Computed values

We ran HSE06 on r2SCAN geometries on a Zn atom (bonded to 4 O at 1.94 to 2.01 Å) in a-In–Ga–Zn–O with cation ratio In:Ga:Zn = 2:1:3 (defect-free, melt-quenched sample 2) (remark: such values missed their lab check; a learned potential made the glass; the sign means little, as η is near 1) and found that its nuclear quadrupole coupling constant C_Q of ⁶⁷Zn is -11.8 MHz.
We ran r2SCAN on a Zn atom (bonded to 5 O; 3.17 Å from the defect) at an O vacancy (charge +2; the missing O was bonded to 1 In, 1 Ga and 2 Zn; nearest metals In at 2.4 Å, Zn at 2.4 Å, Ga at 2.6 Å, Zn at 3.0 Å and Zn at 3.2 Å) in a-InGaZnO4 (cooling rate 270 K/ps) (remark: such values missed their lab check; a learned potential made the glass) and found that its nuclear quadrupole coupling constant C_Q of ⁶⁷Zn is -23.6 MHz and its quadrupole asymmetry parameter η is 0.30.
We ran r2SCAN on a Zn atom (bonded to 4 O at 1.92 to 2.10 Å) in a-In-Zn-O (cation ratio In:Zn = 1:3) (defect-free, melt-quenched sample 1) (remark: such values missed their lab check; a learned potential made the glass) and found that its nuclear quadrupole coupling constant C_Q of ⁶⁷Zn is 35.9 MHz and its quadrupole asymmetry parameter η is 0.44.
We ran r2SCAN with semicore states on a Zn atom (bonded to 3 O at 1.89 to 1.95 Å) in amorphous In-Ga-Zn oxide (In:Ga:Zn = 1:1:2) (defect-free, quenched sample 4) (remark: such values missed their lab check; a learned potential made the glass) and found that its nuclear quadrupole coupling constant C_Q of ⁶⁷Zn is 52.6 MHz.
We ran HSE06 on r2SCAN geometries on a Zn atom (bonded to 4 O; to 5 O without the defect; 3.62 Å from the defect) at an O vacancy holding two H (charge +2; as one H on metal and a hydroxyl; the missing O was bonded to 1 In, 1 Ga and 2 Zn; nearest metals Ga at 1.9 Å, Zn at 2.0 Å, Zn at 2.2 Å, In at 3.1 Å and Ga at 3.5 Å) in a-In–Ga–Zn–O with cation ratio In:Ga:Zn = 1:3:6 (remark: such values missed their lab check; a learned potential made the glass; the sign means little, as η is near 1) and found that its nuclear quadrupole coupling constant C_Q of ⁶⁷Zn is 18.8 MHz.
When a Zn atom (bonded to 5 O; 3.75 Å from the defect) at interstitial H (charge -1; as a hydroxyl; nearest metals In at 2.4 Å, In at 2.5 Å, Ga at 2.6 Å, Zn at 2.7 Å and Zn at 2.8 Å) in a-In–Ga–Zn–O with cation ratio In:Ga:Zn = 3:1:2 is calculated with LAK on r2SCAN geometries (remark: such values missed their lab check; a learned potential made the glass; metals trap two of the electrons, and in HSE06 such forms are almost never as stable as charge +1; the sign means little, as η is near 1), the nuclear quadrupole coupling constant C_Q of ⁶⁷Zn is 6.5 MHz.
When a Zn atom (bonded to 4 O; 2.55 Å from the defect) at an O vacancy holding two H (charge +2; as one H on metal and a hydroxyl; the missing O was bonded to 2 Ga and 1 Zn; nearest metals Ga at 1.4 Å, Zn at 1.9 Å, Ga at 2.3 Å, Zn at 3.6 Å and Zn at 3.6 Å) in a-Ga-Zn-O (cation ratio Ga:Zn = 1:5) is calculated with r2SCAN (remark: such values missed their lab check; a learned potential made the glass; includes a lasting rearrangement of the glass), the nuclear quadrupole coupling constant C_Q of ⁶⁷Zn is 23.0 MHz and the quadrupole asymmetry parameter η is 0.28.
We ran LAK on r2SCAN geometries on a Zn atom (bonded to 4 O at 1.93 to 2.04 Å) in a-In-Zn-O (cation ratio In:Zn = 1:5) (defect-free, melt-quenched sample 2) (remark: such values missed their lab check; a learned potential made the glass) and found that its nuclear quadrupole coupling constant C_Q of ⁶⁷Zn is -15.9 MHz.
When a Zn atom (bonded to 4 O; 3.42 Å from the defect) at an O vacancy holding two H (charge +2; as one H on metal and a hydroxyl; the missing O was bonded to 2 Ga and 1 Zn; nearest metals Ga at 1.8 Å, Ga at 1.9 Å, Zn at 2.3 Å, Zn at 2.7 Å and Zn at 3.6 Å) in a-Ga-Zn-O (cation ratio Ga:Zn = 1:2) is calculated with HSE06 on r2SCAN geometries (remark: such values missed their lab check; a learned potential made the glass), the nuclear quadrupole coupling constant C_Q of ⁶⁷Zn is -18.3 MHz.
We ran HSE06 on r2SCAN geometries on a Zn atom (neighbours O at 1.90, 1.92, 1.99 and 2.13 Å; nearest metal Zn at 2.83 Å; 2.36 Å from the defect) at interstitial H (charge +1; as a hydroxyl; nearest metals Zn at 2.3 Å, Zn at 2.4 Å, Zn at 2.4 Å, Zn at 2.6 Å and Zn at 2.7 Å) in amorphous In-Ga-Zn oxide (In:Ga:Zn = 1:1:4) (remark: such values missed their lab check; a learned potential made the glass; includes a lasting rearrangement of the glass; the sign means little, as η is near 1) and found that its nuclear quadrupole coupling constant C_Q of ⁶⁷Zn is 27.6 MHz and its quadrupole asymmetry parameter η is 0.97.
When a Zn atom (bonded to 4 O at 1.88 to 2.06 Å) in amorphous In-Ga-Zn oxide (In:Ga:Zn = 1:3:2) (defect-free, quenched sample 2) is calculated with r2SCAN (remark: such values missed their lab check; a learned potential made the glass), the nuclear quadrupole coupling constant C_Q of ⁶⁷Zn is -27.8 MHz and the quadrupole asymmetry parameter η is 0.43.
We ran HSE06 on r2SCAN geometries on a Zn atom (bonded to 4 O; to 5 O without the defect; 3.59 Å from the defect) at an O vacancy holding one H (charge +1; as H on metal; the missing O was bonded to 1 Ga and 3 Zn; nearest metals Zn at 1.7 Å, Zn at 1.8 Å, Zn at 2.6 Å, Ga at 3.2 Å and Ga at 3.2 Å) in amorphous Ga-Zn oxide (Ga:Zn = 1:1) (remark: such values missed their lab check; a learned potential made the glass; includes a lasting rearrangement of the glass) and found that its nuclear quadrupole coupling constant C_Q of ⁶⁷Zn is 20.3 MHz.
We ran r2SCAN on a Zn atom (bonded to 4 O; 3.33 Å from the defect) at interstitial H (charge -1; as H on metal; nearest metals Zn at 1.7 Å, Zn at 1.7 Å, Zn at 1.8 Å, In at 2.9 Å and Zn at 3.3 Å) in amorphous In-Ga-Zn oxide (In:Ga:Zn = 5:1:6) (remark: such values missed their lab check; a learned potential made the glass; usually not the lowest form at this charge; includes a lasting rearrangement of the glass; the sign means little, as η is near 1) and found that its nuclear quadrupole coupling constant C_Q of ⁶⁷Zn is 17.2 MHz and its quadrupole asymmetry parameter η is 0.92.
When a Zn atom (bonded to 4 O at 1.95 to 2.01 Å) in amorphous In-Zn oxide (In:Zn = 1:1) (defect-free, quenched sample 2) is calculated with LAK on r2SCAN geometries (remark: such values missed their lab check; a learned potential made the glass), the nuclear quadrupole coupling constant C_Q of ⁶⁷Zn is 34.2 MHz.
We ran r2SCAN on a Zn atom (bonded to 4 O at 1.93 to 2.16 Å) in a-In–Ga–Zn–O with cation ratio In:Ga:Zn = 2:1:1 (defect-free, melt-quenched sample 7) (remark: such values missed their lab check; a learned potential made the glass) and found that its nuclear quadrupole coupling constant C_Q of ⁶⁷Zn is 24.4 MHz and its quadrupole asymmetry parameter η is 0.30.
We ran LAK on r2SCAN geometries on a Zn atom (bonded to 4 O; 2.54 Å from the defect) at an O vacancy (charge +2; the missing O was bonded to 1 In and 3 Zn; nearest metals In at 2.3 Å, Zn at 2.4 Å, Zn at 2.5 Å, Zn at 2.7 Å and Zn at 3.3 Å) in amorphous In-Zn oxide (In:Zn = 1:2) (remark: such values missed their lab check; a learned potential made the glass) and found that its nuclear quadrupole coupling constant C_Q of ⁶⁷Zn is 32.4 MHz.
We ran r2SCAN on a Zn atom (bonded to 4 O; 2.60 Å from the defect) at an O vacancy (charge 0; the missing O was bonded to 2 In and 2 Zn; nearest metals In at 2.1 Å, Zn at 2.1 Å, Zn at 2.6 Å, In at 3.2 Å and In at 3.5 Å) in a-In–Ga–Zn–O with cation ratio In:Ga:Zn = 4:2:3 (remark: such values missed their lab check; a learned potential made the glass; it may ionize in a larger cell; includes a lasting rearrangement of the glass) and found that its nuclear quadrupole coupling constant C_Q of ⁶⁷Zn is 29.8 MHz and its quadrupole asymmetry parameter η is 0.39.
We ran LAK on r2SCAN geometries on a Zn atom (bonded to 4 O; 3.66 Å from the defect) at interstitial H (charge +1; as a hydroxyl; nearest metals In at 2.5 Å, In at 2.7 Å, In at 2.8 Å, Zn at 2.8 Å and In at 2.9 Å) in a-In–Ga–Zn–O with cation ratio In:Ga:Zn = 2:1:2 (remark: such values missed their lab check; a learned potential made the glass; includes a lasting rearrangement of the glass; the sign means little, as η is near 1) and found that its nuclear quadrupole coupling constant C_Q of ⁶⁷Zn is -26.2 MHz.
We ran HSE06 on r2SCAN geometries on a Zn atom (with a share of the trapped electrons; neighbours O at 1.94, 1.97 and 1.99 Å; nearest metal Ga at 2.49 Å; 2.74 Å from the defect) at interstitial H (charge -1; as a hydroxyl; nearest metals Ga at 2.5 Å, Ga at 2.5 Å, Zn at 2.6 Å, Zn at 2.7 Å and Ga at 3.1 Å) in amorphous Ga-Zn oxide (Ga:Zn = 2:1) (remark: such values missed their lab check; a learned potential made the glass; metals trap two of the electrons, and in HSE06 such forms are almost never as stable as charge +1; includes a lasting rearrangement of the glass) and found that its nuclear quadrupole coupling constant C_Q of ⁶⁷Zn is 12.0 MHz and its quadrupole asymmetry parameter η is 0.48.
When a Zn atom (bonded to 4 O; 3.37 Å from the defect) at an O vacancy (charge 0; the missing O was bonded to 3 In; nearest metals In at 1.4 Å, In at 2.1 Å, In at 2.4 Å, In at 3.3 Å and In at 3.3 Å) in amorphous In-Zn oxide (In:Zn = 2:1) is calculated with r2SCAN (remark: such values missed their lab check; a learned potential made the glass), the nuclear quadrupole coupling constant C_Q of ⁶⁷Zn is 9.7 MHz and the quadrupole asymmetry parameter η is 0.45.